Within r2SCAN meta-GGA, SnZrSe$_4$ (space group I$\bar{4}$) is found to have a formation energy from the elements of -0.78 eV per atom. Within DFT-LDA, Rb3YI6 (space group R-3) is found to have a formation energy from the elements of -1.93 eV per atom.